InGaZnO4 (amorphous, quench rate = 3 K/ps), O atom (bonded to 1 In and 3 Ga; 3.10 Å from the defect) at an O vacancy (charge 0; the missing O was bonded to 3 In and 1 Zn; nearest metals In at 1.4 Å, In at 2.0 Å, In at 2.7 Å, Zn at 2.7 Å and Ga at 3.1 Å) by LAK on r2SCAN geometries (remark: such values missed their lab check; a learned potential made the glass; it may ionize in a larger cell) => ¹⁷O NMR quadrupolar coupling parameter C_Q 2.55 MHz